DFT results

Compound & Space group & Case & Method & Remark & Result \\
\hline
single adatom of Ni at a step of type A (square microfacet) on Pt(111) & - & - & RPBE & the same calculation in r2SCAN+rVV10 missed its lab check on metal adatoms & adatom binding energy at the foot of the step, relative to the free atom (negative if bound) -4.018 eV \\
AlN & P63mc & (10-14) surface, wurtzite structure, 18.1 Å slab, relaxed in the 1×1 cell, cut between atomic planes 0.38 Å apart, with Al outermost on both sides, on one of the slab's two faces, for the Al atom 0.42 Å below the outermost atom & r2SCAN & the clean faces are a reconstruction, which may need heat to form; may depend on the slab's thickness & outward displacement from the ideal bulk position 0.16 Å; in-plane displacement from the bulk position 1.79 Å; QTAIM atomic charge 2.34 e; closest Al-N contact 1.795 Å; local magnetic moment 0.00 μ_B \\
dissociation of SiClI$_{3}$* into SiI$_{3}$* and Cl* on Si-terminated hexagonal MoSi$_{2}$(10$\bar{1}$1) & - & - & RPBE//rev-vdW-DF2 & the surface itself rearranges & transition-state energy relative to the gas-phase reactant 1.39 eV \\
β-Si$_{3}$N$_{4}$(0001) with 6.0 × 10¹⁴ NH$_{2}$/cm² and 6.0 × 10¹⁴ NH/cm² & - & etch step (*N)2(*NH)Si(OCH3) + HF(g) + H2O(g) → (*N)2SiF(OCH3)···*NH2 + H2O(g) (HF adding across the Si-N back bond (to *NH), with H2O as the proton's relay), 1.50 nm² cell & RPBE//r2SCAN+rVV10 & r2SCAN+rVV10 missed its lab check on barriers & intrinsic activation barrier (referenced to the adsorbed reactants) 1.39 eV; overall barrier height (greatest energy of any state above any preceding one, desorption steps included) 1.43 eV \\
amorphous ternary oxide containing indium and zinc in a mole ratio of 1 to 5 & - & O atom (bonded to 1 In and 3 Zn at 1.93 to 2.29 Å) (the higher in coupling of 2 such), defect-free, quenched sample 3 & HSE06 on r2SCAN geometries & such values missed their lab check; a learned potential made the glass & ¹⁷O quadrupole coupling constant (C_Q) 2.16 MHz \\
HF-dosed α-cristobalite SiO$_{2}$(101) (4.9 nm⁻² HF on a surface with 4.9 nm⁻² F) & - & recoil ejection of H from the surface, kick along the outward normal to the H atom and not to its ligands, which has 1 H-F bond to the surface or its ligands and lies 1.16 Å below the highest atom, 1.63 nm² cell at 0 K, one trajectory after a recoil of 7.445 eV, the departing fragment being the kicked atoms with any ligands that hung on them, less any that have broken away & r2SCAN molecular dynamics & - & perpendicular kinetic energy of the ejecting fragment, t = 28.71 fs 0.30 eV \\
Ru(0001), with a quarter layer of O in hcp hollows (2×2) & - & C atom (in C4H11NSi; bonded to 2 H, N and C; one of 2 alike) of reacted SiH3(NEt2) (split into C4H11NSi (on O and Ru) and 2 × H (on Ru)), coverage 0.99 per nm² & PBEsol ΔSCF on r2SCAN+rVV10 geometries & its lab check passed, but had no case like this; other products may be lower & C 1s binding energy (referenced to the Fermi level, calibrated to one measured line) 285.30 eV \\
amorphous ternary oxide containing indium and zinc in a mole ratio of 1 to 2 & - & Zn atom (bonded to 4 O; 3.32 Å from the defect) at interstitial H (charge -1; as a hydroxyl; nearest metals Zn at 2.7 Å, In at 2.7 Å, Zn at 2.8 Å, Zn at 3.1 Å and Zn at 3.1 Å) & r2SCAN & such values missed their lab check; a learned potential made the glass; it may ionize in a larger cell; metals trap two of the electrons, and in HSE06 such forms are almost never as stable as charge +1; includes a lasting rearrangement of the glass; the sign means little, as η is near 1 & QCC C_Q for Zn-67 -10.4 MHz; quadrupole asymmetry parameter η 0.94 \\
ordered Hf$_{0.5}$Zr$_{0.5}$O$_{2}$ & Pc & N at the O position neighboring Y at the Hf position, polar orthorhombic phase, Hf and Zr in alternate (001) planes, charge +3, at a 3-fold site of O, C1 symmetry, local vibrational mode: the 2nd highest of 2, mainly a stretch of O-N & r2SCAN & its lab check passed, but had no case like this & vibrational frequency in the harmonic approximation 975 cm-1; harmonic wavenumber after ¹⁴N → ¹⁵N isotopic substitution at the defect N atom 955 cm-1; harmonic wavenumber after ¹⁶O → ¹⁸O isotopic substitution of one oxygen atom 1.36 Å from the defect's nitrogen 959 cm-1 \\
clean (001)-oriented C54 TiSi$_{2}$ surface & - & surface Ti atom (bonded to 8 Si, and to N of the adsorbate; 0.1 Å above the adsorbate-free surface's top heavy atom; one of 2 alike) beside intact adsorbed Sn(NMe2)4, coverage 0.64 per nm² & PBEsol ΔSCF on r2SCAN+rVV10 geometries & its lab check passed, but had no case like this; the thin slab distorts; the surface is metastable, as it has a lower form; partly dissociated, with a bond stretched by over 18%; its calibration, in a metal, may not carry over; at best metastable, as a reacted form is lower & Ti 2p3/2 binding energy (referenced to the Fermi level, calibrated to one measured line) 454.20 eV \\
*Al(CH$_{3}$)$_{2}$Cl decomposition to *Al(CH$_{3}$)Cl + *CH$_{3}$ over the Al-terminated (110) facet of Al$_{3}$Ti already covered by 6.4 I adatoms per nm² & - & 1.4 nm² cell & rev-vdW-DF2 & this method missed its lab check on clean surfaces' barriers; the surface itself rearranges; the layer rearranges into a lower form than its reference; an adsorbed state may be short-lived; the layer has a lower arrangement that the search missed; the barrier may be too high, as the path starts above the reactants' lowest state; counts from the reactant's rearranged layer; the top may be too high, as its layer is in a higher form than the reactant's; DFT didn't follow the whole path & intrinsic activation energy of the surface step, from the adsorbed reactant 1.83 eV \\
Si–N bond cleavage in Si(CH$_{3}$)$_{2}$(NH$_{2}$)-NHSiH$_{3}$ (a cluster model of SiCN) by H$_{2}$F$_{3}$⁻ in aqueous solution & - & 3 further explicit waters, etchant at 1 mol/L, associative path & PBE0-D3(BJ)/SMD//B3LYP-D4 & this method missed its lab check & relative Gibbs energy of the pre-reactive complex (25 °C, separated reactants as zero) -9.6 kJ mol⁻¹; ΔG‡(TS1) vs. separated reactants (Si–F formation + H transfer, 25 °C) 24.2 kJ mol⁻¹; ΔG of the first intermediate (adduct) vs. separated reactants at 25 °C -14.5 kJ mol⁻¹; ΔG of TS2 vs. separated reactants (H transfer, 25 °C) 15.5 kJ mol⁻¹; Gibbs free energy of the second intermediate (adduct) relative to the separated reactants at 25 °C -4.8 kJ mol⁻¹; free energy of the Si–F bond-forming transition state TS3 relative to the isolated reactants at 25 °C 34.5 kJ mol⁻¹ \\
amorphous In-Ga-Zn oxide (In:Ga:Zn = 3:2:1) & - & O atom (bonded to 1 In and 2 Ga; 3.71 Å from the defect) at interstitial H (charge -1; as H on metal; nearest metals Zn at 1.7 Å, In at 1.8 Å, In at 2.6 Å, In at 3.3 Å and Ga at 3.7 Å) & HSE06 on r2SCAN geometries & such values missed their lab check; a learned potential made the glass; usually not the lowest form at this charge & ¹⁷O quadrupole coupling constant (C_Q) 4.82 MHz \\
VSi2 & P6222 & N trapped at a vacancy of Si, N next to 1 Si and 3 V & r2SCAN & - & energy quantum of the softest of the three localised nitrogen vibrations with the host held fixed 44 meV; intermediate ħω of the three localized N modes in a rigid host lattice 63 meV; highest vibrational mode energy ħω of N (host atoms fixed) 72 meV \\
[Ir(CH$_{3}$N$_{5}$)(OH)(H$_{2}$O)$_{4}$]2+ in water & - & octahedral, singlet, ligand bound by 1 ring N, protonated at ring N; ligand, in any protonation state: 5-aminotetrazolate & ωB97M-V/SMD//B3LYP-D4 with no outer waters & - & IAO net charge q(Ir) 1.32 e; intrinsic atomic orbital charge on the 5-aminotetrazolate ligand 0.29 e; average intrinsic atomic orbital (IAO) charge per coordinated water molecule 0.22 e; q$_{IAO}$(OH ligand) -0.51 e; q$_{IAO}$(most positive H) 0.452 e \\
monoclinic HfO2 & P21/c & La on Hf's site next to N on O's site, charge -1, spin 1/2, on the O site with 4 Hf at a mean 2.20 Å, about C1 symmetry, nucleus: O with 4 Hf at 2.11 to 2.32 Å, 2.58 Å from the atom with the most spin & HSE06 & this charge is never the stable one & ¹⁷O isotropic hyperfine coupling constant -15.0 MHz; ¹⁷O anisotropic HFCC A$_{aniso}$ (A∥ = A$_{iso}$ + 2A_aniso) -5.62 MHz; eQV_zz/h at the ¹⁷O nucleus -0.82 MHz; η 0.85; site spin magnetisation (Voronoi-cell integration) 0.032 electrons; s-projected spin magnetization within the atom's PAW sphere 0.002 electrons \\
α-Al2O3 & R-3c & Tc on Al's site, charge +3, spin 1/2, about C1 symmetry, nucleus: Al with 6 O at 1.81 to 2.08 Å, 3.61 Å from the atom with the most spin & DD-PBE0 on HSE06 geometries & - & quadrupole coupling constant C$_{Q}$(²⁷Al) 4.75 MHz; site spin magnetisation (Voronoi-cell integration) 0.004 electrons \\
Ru/o-Hf$_{0.5}$Zr$_{0.5}$O$_{2}$/Ru stack in short circuit ((111)-oriented Pca2_1 film, (0001)-oriented metal) & - & 6 cation planes thick, ordered alloy, hcp Ru strained to fit the film, abrupt single-domain model, polarization counted from cubic fluorite, with Zn in place of all the outermost cations and 1 O removed for each outermost cation at its top interface, at the top electrode & LDA on r2SCAN+rVV10 geometries & the same calculation in r2SCAN+rVV10 missed its lab check; includes any change in the interface's bonding & change in electron Schottky barrier height on polarization reversal (P away from minus toward the electrode) 0.31 eV \\
h-BN & P63/mmc & O on N's site next to Si on B's site, at the measured lattice, charge +1, spin 1/2, about Cs symmetry, nucleus: Si with 2 N at 1.68 Å and 1 O at 1.75 Å, part of the defect and with the most spin & r2SCAN on HSE06 geometries & - & site spin magnetisation (Voronoi-cell integration) 0.583 electrons \\
hydroxylated bixbyite Y$_{2}$O$_{3}$(111), with 3.1 bridging OH per nm², after replacing 2.1 OH per nm² by Br & - & 1.94 nm² cell & r2SCAN+rVV10 & - & number of broken back bonds per cell 0 \\
TiSi & Pnma & Y on Ti's site & r2SCAN & not checked against measurements & Y impurity formation energy, referenced to bulk Y and bulk Ti 1.21 eV \\
*Al(C$_{2}$H$_{5}$)$_{3}$ decomposition to *Al(C$_{2}$H$_{5}$)$_{2}$ + *C$_{2}$H$_{5}$ over the Al-terminated (110) facet of Al$_{3}$Ta already covered by 7.2 Cl adatoms per nm² & - & 1.4 nm² cell & r2SCAN+rVV10//rev-vdW-DF2 & the same calculation in rev-vdW-DF2 missed its lab check on clean surfaces' barriers; the barrier may be far too high, as the path may not begin at the reactant's lowest pose; the surface itself rearranges; counts from the reactant's rearranged layer; the top may be too high, as its layer is in a higher form than the reactant's; may include a further rebuilding of the surface; any barrier to entering the layer is left out & transition-state energy relative to the gas-phase reactant -0.17 eV \\
isolated-molecule (gas-phase) reaction Sb(N(CH$_{3}$)$_{2}$)3 + CH$_{3}$OH → Sb(N(CH$_{3}$)$_{2}$)2(CH$_{3}$O) + HN(CH$_{3}$)$_{2}$ & - & - & transition-state theory with Eckart tunneling on PBE0-D3(BJ)//ωB97X-D3(BJ) & the same calculation in ωB97M-V missed its lab check on rates & log10 of the high-pressure-limit rate constant (cm³ molecule⁻¹ s⁻¹) at 100 °C -15.6; log10 of the high-pressure-limit rate constant (cm³ molecule⁻¹ s⁻¹) at 200 °C -15.4; log10 of the high-pressure-limit rate constant (cm³ molecule⁻¹ s⁻¹) at 300 °C -15.2; log10 of the high-pressure-limit rate constant (cm³ molecule⁻¹ s⁻¹) at 400 °C -15.1 \\
reaction intermediate along the gas-phase insertion pathway from AlF$_{3}$ and GeH$_{2}$ to Al(GeH$_{2}$F)F$_{2}$ & - & singlet, with both the old and the new bonds & PW6B95-D3(BJ)//ωB97X-D3(BJ) & not checked against measurements & enthalpy minus the summed enthalpies of the isolated reactants, all at 298 K -121.4 kJ mol⁻¹ \\